{"formula": "In3Ga4PAs6", "sg": "Cm", "xc": "SevenNet-l3i5 (machine-learned potential)", "shear modulus (Hill average) [GPa]": 28.76, "Young's modulus (Hill average) [GPa]": 73.44, "Poisson's ratio (Hill average)": 0.277, "Vickers hardness (empirical estimate) [GPa]": 4.343}